- a-GeSe<sub>2</sub>, one H2 molecule, bottleneck geometry for a single cell: centre to nearest atom of the empty glass 2.29 Å, shortest guest–glass separation H···Se 2.49 Å: r2SCAN+rVV10 (remark: not checked against measurements; a learned potential made the glass) bottleneck energy of the easiest permeation path through the glass, relative to the permeant in vacuum 0.42 eV, percolation barrier for diffusion through the glass, measured from the deepest site 0.54 eV, zero-point vibrational energy correction to the permeation barrier height 0.09 eV
- a-TiSi<sub>2</sub>O<sub>6</sub>, one H2O molecule, at one cell's bottleneck, in a ring of 3 Ti, 6 Si and 9 O atoms, centred 2.05 Å from the nearest atom of the undisturbed glass, closest contact H to O 1.85 Å: rev-vdW-DF2 on r2SCAN+rVV10 geometries (remark: not checked against measurements; a learned potential made the glass; bonds of the glass change; a lower path may be missing) bottleneck energy of the easiest permeation path through the glass, relative to the permeant in vacuum 0.36 eV, percolation barrier for diffusion through the glass, measured from the deepest site 1.74 eV
- a-GeO<sub>2</sub>, one HF molecule, at one cell's bottleneck, in a ring of 11 Ge and 11 O atoms, centred 2.02 Å from the nearest atom of the undisturbed glass, closest contact H to O 1.41 Å: rev-vdW-DF2 on r2SCAN+rVV10 geometries (remark: not checked against measurements; a learned potential made the glass) bottleneck energy of the easiest permeation path through the glass, relative to the permeant in vacuum 0.41 eV, percolation barrier for diffusion through the glass, measured from the deepest site 0.91 eV
- amorphous Zr2Al2O7, one Kr atom, at one cell's bottleneck, in a ring of 2 Al, 3 Zr and 5 O atoms, centred 1.44 Å from the nearest atom of the undisturbed glass, closest contact Kr to O 2.47 Å: rev-vdW-DF2 on r2SCAN+rVV10 geometries (remark: not checked against measurements; a learned potential made the glass; bonds of the glass change; a lower path may be missing) bottleneck energy of the easiest permeation path through the glass, relative to the permeant in vacuum 7.26 eV, percolation barrier for diffusion through the glass, measured from the deepest site 4.16 eV
- a-Y<sub>2</sub>O<sub>3</sub>, one He atom, at one cell's bottleneck, in a ring of 4 Y and 4 O atoms, centred 2.01 Å from the nearest atom of the undisturbed glass, closest contact He to O 2.20 Å: r2SCAN+rVV10 (remark: not checked against measurements; a learned potential made the glass) bottleneck energy of the easiest permeation path through the glass, relative to the permeant in vacuum 0.66 eV, percolation barrier for diffusion through the glass, measured from the deepest site 0.52 eV, zero-point vibrational energy correction to the permeation barrier height 0.05 eV
- a-InGaZnO<sub>4</sub>, one Kr atom, at one cell's bottleneck, in a ring of 3 In, 3 Zn and 6 O atoms, centred 2.04 Å from the nearest atom of the undisturbed glass, closest contact Kr to O 2.64 Å: r2SCAN+rVV10 (remark: not checked against measurements; a learned potential made the glass; bonds of the glass change; a lower path may be missing) bottleneck energy of the easiest permeation path through the glass, relative to the permeant in vacuum 4.72 eV, percolation barrier for diffusion through the glass, measured from the deepest site 3.03 eV, zero-point vibrational energy correction to the permeation barrier height 0.02 eV
- a-ZnSnO<sub>3</sub>, one H2 molecule, bottleneck geometry for a single cell: centre to nearest atom of the empty glass 1.52 Å, shortest guest–glass separation H···O 1.85 Å: r2SCAN on r2SCAN+rVV10 geometries (remark: not checked against measurements; a learned potential made the glass; bonds of the glass change; for the intact gas, which may also react with the glass; one of the path's saddles is unconfirmed, so the barrier may be too low; a lower path may be missing) bottleneck energy of the easiest permeation path through the glass, relative to the permeant in vacuum 1.79 eV, percolation barrier for diffusion through the glass, measured from the deepest site 1.54 eV
- a-Nb<sub>2</sub>O<sub>5</sub>, one triplet O2 molecule, at the limiting aperture of a single model cell, centered 1.9 Å from the closest atom of the undeformed glass, with a nearest contact of 2.32 Å from diffusant O to network O: PBE0-D3(BJ) on r2SCAN+rVV10 geometries (remark: not checked against measurements; a learned potential made the glass; the search can miss sites where the gas takes an electron or reacts; what the saddle joins is unconfirmed; the top is approximate, as no saddle converged) bottleneck energy of the easiest permeation path through the glass, relative to the permeant in vacuum 2.53 eV, percolation barrier for diffusion through the glass, measured from the deepest site 2.44 eV
- amorphous La2Si2O7, one Kr atom, at one cell's bottleneck, centred 1.98 Å from the nearest atom of the undisturbed glass, closest contact Kr to O 2.78 Å: r2SCAN+rVV10 (remark: not checked against measurements; a learned potential made the glass; bonds of the glass change; the gas only turns or shifts at the saddle; a lower path may be missing) bottleneck energy of the easiest permeation path through the glass, relative to the permeant in vacuum 3.37 eV, zero-point vibrational energy correction to the permeation barrier height 0.02 eV
- a-Sc<sub>2</sub>O<sub>3</sub>, one H2 molecule, at one cell's bottleneck, in a ring of 4 Sc and 4 O atoms, centred 1.4 Å from the nearest atom of the undisturbed glass, closest contact H to O 1.59 Å: rev-vdW-DF2 on r2SCAN+rVV10 geometries (remark: not checked against measurements; a learned potential made the glass; bonds of the glass change; for the intact gas, which may also react with the glass; a lower path may be missing) bottleneck energy of the easiest permeation path through the glass, relative to the permeant in vacuum 2.05 eV, percolation barrier for diffusion through the glass, measured from the deepest site 1.85 eV
- a-HfAl<sub>2</sub>O<sub>5</sub>, one Ne atom, at one cell's bottleneck, in a ring of 2 Al, 2 Hf and 4 O atoms, centred 1.65 Å from the nearest atom of the undisturbed glass, closest contact Ne to Al 2.11 Å: PBE0-D3(BJ) on r2SCAN+rVV10 geometries (remark: not checked against measurements; a learned potential made the glass; bonds of the glass change) bottleneck energy of the easiest permeation path through the glass, relative to the permeant in vacuum 3.07 eV, percolation barrier for diffusion through the glass, measured from the deepest site 2.42 eV
- a-GeSe, one Ar atom, at one cell's bottleneck, in a ring of 7 Ge and 6 Se atoms, centred 2.15 Å from the nearest atom of the undisturbed glass, closest contact Ar to Ge 2.80 Å: rev-vdW-DF2 on r2SCAN+rVV10 geometries (remark: not checked against measurements; a learned potential made the glass; bonds of the glass change) bottleneck energy of the easiest permeation path through the glass, relative to the permeant in vacuum 2.53 eV, percolation barrier for diffusion through the glass, measured from the deepest site 2.03 eV